Simulation summary

1. PbSiGe2 (P-4m2), neutral missing Ge atom (v_Ge), 32-atom host supercell: DFT (PBE) density of states within about 0.4 eV of the Fermi energy 0.292 states/eV per atom